Computed values

| crystal | symmetry | functional | result |
|---|---|---|---|
| C11H11ClN2O6S | P-1 | r²SCAN+rVV10 | distance to the next valence band 0.02 eV |
| Au6ZnGa2 | C2/m | r2SCAN meta-GGA | interband ε2 (3 eV) 7.2; interband ε2 (5 eV) 4.8 |
| cesium lithium niobium oxide (CsLi4NbO5) | P-1 | r²SCAN+SOC | valence spin splitting 0.00 meV; valence spin splitting coefficient α 0.00 eV Å; conduction spin splitting 0.00 meV; conduction spin splitting coefficient α 0.00 eV Å |
| AsCaCsS4 | P2_1/m | r²SCAN+rVV10 | electrons per atom (filled shells, Cs 5p) 6.0; band centre from the valence band top (filled shells, Cs 5p) -7.38 eV; electrons per atom (filled shells, As 4s) 1.4; band centre from the valence band top (filled shells, As 4s) -12.80 eV; electrons per atom (filled shells, As 4p) 2.8; electrons per atom (filled shells, S 3p) 4.8 |